First-principles data

reaction Ru(C2H5)Cp(CO)2* → Ru(C2H5)Cp(CO)* + CO* on Ru(0001) precovered with 3.1 C2H5 per nm², surface cell area 1.59 nm²
functional: harmonic transition-state theory on optB88-vdW//rev-vdW-DF2
remark: the same calculation in rev-vdW-DF2 missed its lab check on clean surfaces' barriers; the barrier may be too high, as the path starts above the reactants' lowest state; any barrier to entering the layer is left out; may be too fast, as any rise to the separated fragments isn't counted
log10 of the reactive uptake coefficient at 300 °C, excluding site blocking by the layer: 0.0

the reaction SiH(CH3)3* → Si(CH3)3* + H* on Ir(111) precovered with 7.8 Si per nm², 1.03 nm² cell
functional: harmonic transition-state theory on RPBE//rev-vdW-DF2
remark: may be too fast, as any rise to the separated fragments isn't counted
log10 of the reaction probability per incident gas molecule at 300 °C: -8.6